Calculated properties

Within a collision-limit estimate on r²SCAN-D4//PBE0-D3(BJ), the gas-phase reaction RuCpI(CO)2 → RuCp(CO)2 + I (remark: not checked against measurements) is found to have an upper-bound log10 k(p→∞) at 200 °C, with k in s⁻¹ of -8.7, an upper-bound log10 k(p→∞) at 300 °C, with k in s⁻¹ of -4.2 and an upper-bound log10 k(p→∞) at 400 °C, with k in s⁻¹ of -1.0.

the gas-phase reaction PtMe2(cod) → PtMe2 + cod (cod: 1,5-cyclooctadiene) was studied in a collision-limit estimate on r²SCAN-D4//PBE0-D3(BJ) (remark: not checked against measurements), where its upper-bound log10 k(p→∞) at 200 °C, with k in s⁻¹ equals -6.0, its upper-bound log10 k(p→∞) at 300 °C, with k in s⁻¹ equals -1.4 and its upper-bound log10 k(p→∞) at 400 °C, with k in s⁻¹ equals 1.7.

the gas-phase reaction SnH2Me2 → SnHMe2 + H was studied in a collision-limit estimate on r²SCAN-D4//PBE0-D3(BJ) (remark: not checked against measurements), where its upper-bound log10 k(p→∞) at 200 °C, with k in s⁻¹ equals -16.9, its upper-bound log10 k(p→∞) at 300 °C, with k in s⁻¹ equals -11.0 and its upper-bound log10 k(p→∞) at 400 °C, with k in s⁻¹ equals -6.9.

Within a collision-limit estimate on r²SCAN-D4//PBE0-D3(BJ), the gas-phase reaction AuMe3(NH3) → AuMe3 + NH3 (remark: not checked against measurements) is found to have an upper-bound log10 k(p→∞) at 200 °C, with k in s⁻¹ of 5.3, an upper-bound log10 k(p→∞) at 300 °C, with k in s⁻¹ of 7.4 and an upper-bound log10 k(p→∞) at 400 °C, with k in s⁻¹ of 8.9.

the gas-phase reaction Zn(iBu)2 → Zn(iBu) + iBu was studied in a collision-limit estimate on r²SCAN-D4//PBE0-D3(BJ) (remark: not checked against measurements), where its upper-bound log10 k(p→∞) at 200 °C, with k in s⁻¹ equals -8.7, its upper-bound log10 k(p→∞) at 300 °C, with k in s⁻¹ equals -3.5 and its upper-bound log10 k(p→∞) at 400 °C, with k in s⁻¹ equals 0.1.

the gas-phase reaction WF5(OtBu) → WF5 + OtBu was studied in a collision-limit estimate on r²SCAN-D4//PBE0-D3(BJ) (remark: not checked against measurements), where its upper-bound log10 k(p→∞) at 200 °C, with k in s⁻¹ equals -25.3, its upper-bound log10 k(p→∞) at 300 °C, with k in s⁻¹ equals -17.4 and its upper-bound log10 k(p→∞) at 400 °C, with k in s⁻¹ equals -11.8.

Within a collision-limit estimate on r²SCAN-D4//PBE0-D3(BJ), the gas-phase reaction [GaMe2I]2 → 2 GaMe2I (remark: not checked against measurements) is found to have an upper-bound log10 k(p→∞) at 200 °C, with k in s⁻¹ of 8.5, an upper-bound log10 k(p→∞) at 300 °C, with k in s⁻¹ of 10.3 and an upper-bound log10 k(p→∞) at 400 °C, with k in s⁻¹ of 11.5.

Within a collision-limit estimate on r²SCAN-D4//PBE0-D3(BJ), the gas-phase reaction CrO2Cl2 → CrOCl2 + O (remark: not checked against measurements) is found to have an upper-bound log10 k(p→∞) at 200 °C, with k in s⁻¹ of -31.7, an upper-bound log10 k(p→∞) at 300 °C, with k in s⁻¹ of -23.0 and an upper-bound log10 k(p→∞) at 400 °C, with k in s⁻¹ of -16.9.

the gas-phase reaction GeMe(NMe2)3 → Ge(NMe2)3 + Me was studied in a collision-limit estimate on ωB97M-V//PBE0-D3(BJ) (remark: not checked against measurements), where its upper-bound log10 k(p→∞) at 200 °C, with k in s⁻¹ equals -16.9, its upper-bound log10 k(p→∞) at 300 °C, with k in s⁻¹ equals -10.7 and its upper-bound log10 k(p→∞) at 400 °C, with k in s⁻¹ equals -6.4.

the gas-phase reaction ReI5 → ReI4 + I was studied in a collision-limit estimate on ωB97M(2)//PBE0-D3(BJ) (remark: not checked against measurements; a ground state's spin is unsure), where its upper-bound log10 k(p→∞) at 200 °C, with k in s⁻¹ equals 1.2, its upper-bound log10 k(p→∞) at 300 °C, with k in s⁻¹ equals 4.0 and its upper-bound log10 k(p→∞) at 400 °C, with k in s⁻¹ equals 5.9.

the gas-phase reaction [Ag(OEt)]2 → 2 Ag(OEt) was studied in a collision-limit estimate on r²SCAN-D4//PBE0-D3(BJ) (remark: not checked against measurements), where its upper-bound log10 k(p→∞) at 200 °C, with k in s⁻¹ equals 0.6, its upper-bound log10 k(p→∞) at 300 °C, with k in s⁻¹ equals 3.9 and its upper-bound log10 k(p→∞) at 400 °C, with k in s⁻¹ equals 6.2.

the gas-phase reaction SiCl3(NMe2) → SiCl2(NMe2) + Cl was studied in a collision-limit estimate on ωB97M-V//PBE0-D3(BJ) (remark: not checked against measurements), where its upper-bound log10 k(p→∞) at 200 °C, with k in s⁻¹ equals -34.4, its upper-bound log10 k(p→∞) at 300 °C, with k in s⁻¹ equals -25.4 and its upper-bound log10 k(p→∞) at 400 °C, with k in s⁻¹ equals -19.1.

the gas-phase reaction IrCp(C2H4)(CO) → IrCp(CO) + C2H4 was studied in a collision-limit estimate on CCSD(T)//PBE0-D3(BJ) (remark: not checked against measurements; a ground state's spin is unsure), where its upper-bound log10 k(p→∞) at 200 °C, with k in s⁻¹ equals -9.3, its upper-bound log10 k(p→∞) at 300 °C, with k in s⁻¹ equals -4.3 and its upper-bound log10 k(p→∞) at 400 °C, with k in s⁻¹ equals -0.9.

Within a collision-limit estimate on r²SCAN-D4//PBE0-D3(BJ), the gas-phase reaction YCp2(NiPr2) → YCp2 + NiPr2 (remark: not checked against measurements) is found to have an upper-bound log10 k(p→∞) at 200 °C, with k in s⁻¹ of -15.7, an upper-bound log10 k(p→∞) at 300 °C, with k in s⁻¹ of -9.3 and an upper-bound log10 k(p→∞) at 400 °C, with k in s⁻¹ of -4.9.

Within a collision-limit estimate on r²SCAN-D4//PBE0-D3(BJ), the gas-phase reaction NbPhF4 → NbF4 + Ph (remark: not checked against measurements) is found to have an upper-bound log10 k(p→∞) at 200 °C, with k in s⁻¹ of -10.3, an upper-bound log10 k(p→∞) at 300 °C, with k in s⁻¹ of -5.0 and an upper-bound log10 k(p→∞) at 400 °C, with k in s⁻¹ of -1.3.

the gas-phase reaction ZnH(CF3) → Zn(CF3) + H was studied in a collision-limit estimate on r²SCAN-D4//PBE0-D3(BJ) (remark: not checked against measurements), where its upper-bound log10 k(p→∞) at 200 °C, with k in s⁻¹ equals -18.6, its upper-bound log10 k(p→∞) at 300 °C, with k in s⁻¹ equals -12.5 and its upper-bound log10 k(p→∞) at 400 °C, with k in s⁻¹ equals -8.1.

Within a collision-limit estimate on PBE0-D3(BJ), the gas-phase reaction Ta(NMe2)4 → Ta(NMe2)3 + NMe2 (remark: not checked against measurements) is found to have an upper-bound log10 k(p→∞) at 200 °C, with k in s⁻¹ of -18.7, an upper-bound log10 k(p→∞) at 300 °C, with k in s⁻¹ of -12.1 and an upper-bound log10 k(p→∞) at 400 °C, with k in s⁻¹ of -7.5.

Within a collision-limit estimate on PBE0-D3(BJ), the gas-phase reaction ReF → Re + F (remark: not checked against measurements; a ground state's spin is unsure) is found to have an upper-bound log10 k(p→∞) at 200 °C, with k in s⁻¹ of -29.8, an upper-bound log10 k(p→∞) at 300 °C, with k in s⁻¹ of -22.0 and an upper-bound log10 k(p→∞) at 400 °C, with k in s⁻¹ of -16.5.

the gas-phase reaction GeMe3(hfac) → GeMe3 + hfac (hfac: hexafluoroacetylacetonato) was studied in a collision-limit estimate on ωB97M-V//PBE0-D3(BJ) (remark: not checked against measurements), where its upper-bound log10 k(p→∞) at 200 °C, with k in s⁻¹ equals -20.6, its upper-bound log10 k(p→∞) at 300 °C, with k in s⁻¹ equals -13.4 and its upper-bound log10 k(p→∞) at 400 °C, with k in s⁻¹ equals -8.4.

the gas-phase reaction BCl2(dmae) → BCl2 + dmae (dmae: 2-dimethylaminoethoxo) was studied in a collision-limit estimate on PBE0-D3(BJ) (remark: not checked against measurements), where its upper-bound log10 k(p→∞) at 200 °C, with k in s⁻¹ equals -43.6, its upper-bound log10 k(p→∞) at 300 °C, with k in s⁻¹ equals -32.3 and its upper-bound log10 k(p→∞) at 400 °C, with k in s⁻¹ equals -24.4.

the gas-phase reaction BiMe2(OSiMe3) → BiMe2 + OSiMe3 was studied in a collision-limit estimate on ωB97M(2)//PBE0-D3(BJ) (remark: not checked against measurements), where its upper-bound log10 k(p→∞) at 200 °C, with k in s⁻¹ equals -17.5, its upper-bound log10 k(p→∞) at 300 °C, with k in s⁻¹ equals -11.1 and its upper-bound log10 k(p→∞) at 400 °C, with k in s⁻¹ equals -6.6.

Within a collision-limit estimate on PBE0-D3(BJ), the gas-phase reaction Ru(dmp)2 → Ru(dmp) + dmp (dmp: 3-dimethylaminopropyl) (remark: not checked against measurements; a ground state's spin is unsure) is found to have an upper-bound log10 k(p→∞) at 200 °C, with k in s⁻¹ of -18.0, an upper-bound log10 k(p→∞) at 300 °C, with k in s⁻¹ of -10.9 and an upper-bound log10 k(p→∞) at 400 °C, with k in s⁻¹ of -5.9.

Within a collision-limit estimate on ωB97M(2)//PBE0-D3(BJ), the gas-phase reaction Rh(EtCp)(C2H4)2 → Rh(C2H4)2 + EtCp (remark: not checked against measurements; far from the other functionals) is found to have an upper-bound log10 k(p→∞) at 200 °C, with k in s⁻¹ of -21.7, an upper-bound log10 k(p→∞) at 300 °C, with k in s⁻¹ of -14.3 and an upper-bound log10 k(p→∞) at 400 °C, with k in s⁻¹ of -9.1.

Within a collision-limit estimate on CCSD(T)//PBE0-D3(BJ), the gas-phase reaction B(vinyl)3 → B(vinyl)2 + vinyl (remark: not checked against measurements) is found to have an upper-bound log10 k(p→∞) at 200 °C, with k in s⁻¹ of -30.5, an upper-bound log10 k(p→∞) at 300 °C, with k in s⁻¹ of -21.6 and an upper-bound log10 k(p→∞) at 400 °C, with k in s⁻¹ of -15.3.

Within a collision-limit estimate on r²SCAN-D4//PBE0-D3(BJ), the gas-phase reaction InCl3(CO) → InCl3 + CO (remark: not checked against measurements) is found to have an upper-bound log10 k(p→∞) at 200 °C, with k in s⁻¹ of 12.6.

the gas-phase reaction [InH2(NH2)]2 → 2 InH2(NH2) was studied in a collision-limit estimate on PBE0-D3(BJ) (remark: not checked against measurements), where its upper-bound log10 k(p→∞) at 200 °C, with k in s⁻¹ equals -2.9, its upper-bound log10 k(p→∞) at 300 °C, with k in s⁻¹ equals 1.0 and its upper-bound log10 k(p→∞) at 400 °C, with k in s⁻¹ equals 3.8.

the gas-phase reaction LaCl2(OMe) → LaCl2 + OMe was studied in a collision-limit estimate on PBE0-D3(BJ) (remark: not checked against measurements), where its upper-bound log10 k(p→∞) at 200 °C, with k in s⁻¹ equals -34.1, its upper-bound log10 k(p→∞) at 300 °C, with k in s⁻¹ equals -25.1 and its upper-bound log10 k(p→∞) at 400 °C, with k in s⁻¹ equals -18.7.

Within a collision-limit estimate on CCSD(T)//PBE0-D3(BJ), the gas-phase reaction TiEt3 → TiEt2 + Et (remark: not checked against measurements) is found to have an upper-bound log10 k(p→∞) at 200 °C, with k in s⁻¹ of -9.6, an upper-bound log10 k(p→∞) at 300 °C, with k in s⁻¹ of -4.7 and an upper-bound log10 k(p→∞) at 400 °C, with k in s⁻¹ of -1.2.

Within a collision-limit estimate on ωB97M(2)//PBE0-D3(BJ), the gas-phase reaction SiMe3Et → SiMe2Et + Me (remark: not checked against measurements) is found to have an upper-bound log10 k(p→∞) at 200 °C, with k in s⁻¹ of -24.4, an upper-bound log10 k(p→∞) at 300 °C, with k in s⁻¹ of -16.8 and an upper-bound log10 k(p→∞) at 400 °C, with k in s⁻¹ of -11.6.

the gas-phase reaction SnMe3(SiMe3) → SnMe3 + SiMe3 was studied in a collision-limit estimate on ωB97M-V//PBE0-D3(BJ) (remark: not checked against measurements), where its upper-bound log10 k(p→∞) at 200 °C, with k in s⁻¹ equals -12.9, its upper-bound log10 k(p→∞) at 300 °C, with k in s⁻¹ equals -7.3 and its upper-bound log10 k(p→∞) at 400 °C, with k in s⁻¹ equals -3.5.

Within a collision-limit estimate on CCSD(T)//PBE0-D3(BJ), the gas-phase reaction Mo(CO)5(thf) → Mo(CO)5 + THF (thf: tetrahydrofuran) (remark: not checked against measurements) is found to have an upper-bound log10 k(p→∞) at 200 °C, with k in s⁻¹ of 6.1, an upper-bound log10 k(p→∞) at 300 °C, with k in s⁻¹ of 8.3 and an upper-bound log10 k(p→∞) at 400 °C, with k in s⁻¹ of 9.8.

Within a collision-limit estimate on PBE0-D3(BJ), the gas-phase reaction SnH2(NH3) → SnH2 + NH3 (remark: not checked against measurements) is found to have an upper-bound log10 k(p→∞) at 200 °C, with k in s⁻¹ of 7.0, an upper-bound log10 k(p→∞) at 300 °C, with k in s⁻¹ of 8.6 and an upper-bound log10 k(p→∞) at 400 °C, with k in s⁻¹ of 9.7.